compound & functional & remark & refractive index at 633 nm \\
\hline
glassy 62.6SnO$_2$-25.7HfO$_2$-11.7Al$_2$O$_3$ (mol%) & r²SCAN with HSE06's shift & a learned potential made the glass & 1.993 \\
glassy 51.5In$_2$O$_3$-36.4SnO$_2$-12.1ZrO$_2$ (mol%) & r²SCAN with HSE06's shift & a learned potential made the glass & 2.114 \\